DFT results

At the DFT-PBE level, LaScS$_{3}$ (Pnma, no. 62) (-0.75% (010) biaxial strain) shows a calculated energy band gap of 1.8 eV.
According to PBE+D3(BJ), V$_{2}$S$_{3}$Se (P-6m2, no. 187) (in the Mo$_{2}$S$_{3}$Se lattice) has a calculated energy band gap of 0.0 eV.
At the DFT-PBE level, Ce$_{2}$ZrO$_{6}$ (P-3m1, no. 164) shows a calculated energy band gap of 1.9 eV.
At the r²SCAN+D3(BJ) level, AuCu$_{2}$Sn$_{3}$ (Cm, no. 8) (+0.75% (001) biaxial strain) shows a calculated energy band gap of 0.0 eV.